Computed values

Compound	Symmetry	System	Functional	Remark	Result
clean C54-TiSi₂(001)	-	surface Si atom (bonded to 3 Si and 4 Ti, and to N of the adsorbate; level with the adsorbate-free surface's top heavy atom) beside intact adsorbed benzotriazole, adsorption density 0.64 nm⁻²	r²SCAN ΔSCF on r²SCAN+rVV10 geometries	its lab check passed, but had no case like this; the thin slab distorts; the surface is metastable, as it has a lower form	binding energy of the Si 2p3/2 photoemission line (zero at the Fermi level, calibrated using one measured line) 99.57 eV; Si 2p3/2 BE shift from the substrate signal 0.59 eV; initial-state component of the Si 2p3/2 binding energy shift with respect to the substrate line 0.54 eV; core-hole screening contribution to the Si 2p3/2 BE shift relative to the substrate signal 0.05 eV
a Si dangling bond (backed by two Si and one O) with added H near the interface of La-doped HfO2/SiO2 on Si(001)	-	0.5 Å into the Si from interface 1, the upper (001) face of Si against SiO2	r2SCAN meta-GGA	one site in one model; a lower structure may be missing; the same calculation in HSE06 missed its lab check	passivation reaction energy ΔEr (products minus reactants, H₂ molecules as the atom reservoir, EF at mid-gap of Si) -1.32 eV
reaction Rh(C2H4)2(Cp)* + O* → Rh(cyclo[CCHCHCHCH])(C2H4)2* + OH* on Rh(211)	-	-	optB88-vdW//rev-vdW-DF2	this method puts whole depositions too far uphill	surface reaction energy ΔE, each adsorbate in its own cell -1.40 eV
SiH₃⁺ + SiH₃SiH + 2e⁻ fragmentation channel of gas-phase SiH(SiH₃)₂ under electron impact	-	-	r²SCAN-D4//ωB97X-D3(BJ)	not checked against measurements	0 K thermochemical threshold energy 11.10 eV
α-cristobalite SiO2(101) with 4.9 single silanols per nm²	-	band of the O-H stretch of weakly hydrogen-bonded OH bonded to Si (2 modes per cell) at the reacting site before the step O-HfCl3* + H2O → O-HfCl2(OH)* + HCl (earlier: HfCl4 binds at O-H and loses Cl as HCl), 1.6 nm² cell	DFT (PBEsol)	not checked against measurements; rough, from few k-points	per-cell infrared absorption intensity summed over x and y in the surface plane 670 km/mol
c-elemental silicon	-	Se_Si-V_Si complex, charge state 0, S = 1, approximately C_3v symmetry	PBEsol on HSE06 geometries	the ground state is unsure	net spin magnetization summed over all Se sites 0.02 electrons; net spin magnetization summed over all Si sites 1.98 electrons
Cu–acac bond cleavage in Cu(acac)2 adsorbed on Cu(111) yielding surface-bound Cu(acac) and acac fragments	-	acac: acetylacetonate	harmonic transition-state theory on optB88-vdW//rev-vdW-DF2	the same calculation in rev-vdW-DF2 missed its lab check on barriers	log10 of the forward rate coefficient in s⁻¹ at 200 °C 11.3; log10 of the forward rate coefficient in s⁻¹ at 300 °C 11.5; log10 of the forward rate coefficient in s⁻¹ at 400 °C 11.7; log10 of the reverse reaction rate per site in s⁻¹ at unit coverages and 300 °C 11.5; log10 γ at 300 °C, γ = reaction probability per gas-surface collision 0.0
Mo(CO)6 adsorbed on fluorinated monoclinic HfO2(-111), with 18.3 F per nm²	-	coverage 0.76 per nm², intact	RPBE-D3//r²SCAN+rVV10	not checked against measurements; the surface is metastable, as it has a lower form; a bond of the surface opens	E_slab+ads − E_slab − E_ads,free -0.31 eV
model Ru native oxide: disordered RuO₂ overlayer on Ru(0001), 3.8 OH per nm²	-	MoCl5 adsorbed on a full inhibitor layer of bis(dimethylamino)dimethylsilane (bound by SiMe2(NMe2)2 + H* → SiC4H12N* + C2H7N; 1.9 per nm²), less one molecule per cell,, supercell area of 1.57 nm²	transition-state theory on optB88-vdW//r²SCAN+rVV10	not checked against measurements; its electronic state is in doubt; one patch of a glass that a learned potential made; with estimated vibrations	Arrhenius activation energy of molecular desorption at 400 °C 2.92 eV; log10 of the rate coefficient for molecular desorption in s⁻¹ at 250 °C -9.2; log10 of the rate coefficient for molecular desorption in s⁻¹ at 400 °C -2.9; log10 of the rate coefficient for molecular desorption in s⁻¹ at 550 °C 1.1
amorphous form of InGaZnO₄	-	hydroxyl's H at interstitial H (charge -1; with two electrons trapped on metals)	HSE06 on r²SCAN geometries	such values missed their lab check, which had only other elements; a learned potential made the glass; some sites may ionize in a larger cell; some sites aren't minima in HSE06; most sites include a lasting rearrangement of the glass; most sites are probably less stable than at charge +1	²H nuclear quadrupole coupling constant C_Q for H on O coordinated to 1 In and 2 Zn (mean absolute value, 14 sites) 0.259 MHz
single Mo adatom on 1 ML pseudomorphic Au/W(110)	-	-	r²SCAN+rVV10	the added element's arrangement is assumed	dTS(ad–Au), shortest, lowest-barrier hop 2.70 Å; height above the topmost atom of the clean surface at the saddle point of the lowest-barrier hop 2.24 Å; QTAIM (Bader) charge at the saddle point of the lowest-barrier hop 0.58 e; absolute Hirshfeld spin moment of the adatom at the saddle point of the easiest hop 4.34 μB
intralayer Te interstitial in free-standing monolayer 2H-MoTe₂	-	-	dielectric-dependent range-separated hybrid r²SCAN	a charge is only barely stable; such values missed their lab check	trap level Et − Ev (2+/+) 0.09 eV; trap depth Ec − Et (2+/+) 1.82 eV; defect level ε(+2/+1) with respect to the vacuum level -5.31 eV
fcc Rh(111) / 1 atomic plane of bcc Mo(110) / fcc Rh(111) junction	-	written from the bottom layer up, lattice-matched with 6:5:6 surface cells, strains up to 3%, close-packed rows misoriented by 19° at the lower interface and 19° at the upper, upper lead a twin of the lower	r2SCAN meta-GGA	an idealized interface; a layer is distorted or partly rebuilt	interfacial separation between Mo and the underlying Rh 2.16 Å; min. interfacial d(Rh-Mo) (bottom Rh to Mo layer) 2.62 Å
amorphous In2O3	-	In atom (bonded to 5 O at 2.05 to 2.30 Å), defect-free, quenched sample 3	r2SCAN meta-GGA	such values missed their lab check, which had only other elements; a learned potential made the glass	¹¹⁵In NMR quadrupolar coupling parameter C_Q -255 MHz; ηQ 0.39
gas-phase dissociation n-C4F9 → 1-C4F8 + F	-	parent molecule: nonafluorobutyl radical	ωB97M-V//ωB97X-D3(BJ)	not checked against measurements	bond cleavage energy at 0 K 2.43 eV
4H-SiC	P63mc	C on Si's site next to Sc on Si's site, 4H polytype, charge 0, Cs symmetry, local vibrational mode: the 3rd highest of 4, mostly of atoms other than the defect's C, in a phonon gap	r2SCAN meta-GGA	its lab check passed, but had no case like this	ν_harm 677 cm^-1
AlMe3 adsorbed on fluorinated bixbyite Y2O3(111), with 9.3 F per nm²	-	molecular adsorption, coverage 0.52 nm⁻²	r²SCAN+rVV10	not checked against measurements; one of several forms of this termination; counts from the monomer, though the vapour can be largely dimers	E_slab+ads − E_slab − E_ads,free -2.20 eV
gas-phase reaction PtCl₂(CO)₂ + HCOOH → Pt(HCOO)Cl(CO)₂ + HCl	-	-	PBE0-D3(BJ)//ωB97X-D3(BJ)	the same calculation in ωB97M-V missed its lab check on activation energies	ΔH‡(298 K) relative to separated reactants on the singlet surface 34.1 kJ/mol
Σ13 (0001) twist grain boundary in hcp Ru	-	-	RPBE	not checked against measurements	ideal work of separation 3.78 J/m^2
gaseous ZnMe2(SMe2)	-	name: (dimethyl sulfide)dimethylzinc	ωB97M-V//ωB97X-D3(BJ)	-	S 3p AO contribution to the ionized MO (vertical ionization) 50 %; C 2p AO contribution to the ionized MO (vertical ionization) 32 %; H 1s AO contribution to the ionized MO (vertical ionization) 7 %; RMS radius of the orbital vacated by vertical ionization 2.2 Å
polar orthorhombic (Pca21) Hf0.5Zr0.5O2 with Ba on 3.12% of the cation sites and compensating vacancies on 1.56% of the O sites	-	(001) film at +1% biaxial strain, one quasi-random Zr16Hf15BaO63 cell	r2SCAN meta-GGA	not checked against measurements	εr^S (static, mean) 25.5; low-frequency dielectric constant along the growth direction at constant strain 26.9; ⟨ε∞⟩ 4.84; static dielectric tensor component ε11 at fixed strain, with 1 along the long axis a 21.9; ε22^S (static) 27.6; εcc(0) at fixed strain, c being the polar axis 26.9
pentamolybdenum trisilicide (1 1 0) surface	I4/mcm, no. 140	outer planes as cut: Si2/Mo2/Si/Mo2 at depths of 0.0/1.0/1.1/2.1 Å, axes: 9.7 × 9.7 × 4.9 Å	r²SCAN+rVV10//rev-vdW-DF2	not checked against measurements	workfunction 4.89 eV
5-layer stack of WS2 in AbA BcB CbC BcB CaC stacking	-	sites labeled bottom to top, uppercase for anions and lowercase for cations	DFT-LDA	not checked against measurements	fixed lattice constant (a = a_monolayer) 3.131 Å; potential step ΔV (upper minus lower vacuum) -158.1 mV; 2D electric polarization along the upward surface normal -1.400 pC/m
TiN(111), with a full layer of O in the places of the next N, and H on one O in three versus methylated amorphous SiO2 (a model of SiOCH), with 2.8 Si-CH3 and 1.4 OH per nm²	-	initial uptake of bis(ethylcyclopentadienyl)ruthenium after the inhibitor (dimethylamino)trimethylsilane (100 Pa; a layer with a one-molecule gap in each cell wherever it stays, which leaves SiOCH with none), precursor partial pressure 10 Pa	transition-state theory on optB88-vdW//r²SCAN+rVV10 (no better than guessing on published processes)	r2SCAN+rVV10 missed its lab check on sticking probabilities; first steps on ideal surfaces, not a film's selectivity; one patch of a glass that a learned potential made; the limits are for a further step that takes 1 s or no time; the slab may have a lower form; this approach missed its lab check on selectivity; uptake on SiOCH may be too high; uptake on oxidised TiN is rough	lower limit of log10 of the uptake rate on oxidized TiN over that on SiOCH at 150 °C 2.2; upper limit of the common logarithm of the ratio of the uptake rate on oxidized TiN to that on SiOCH at 150 °C 18.1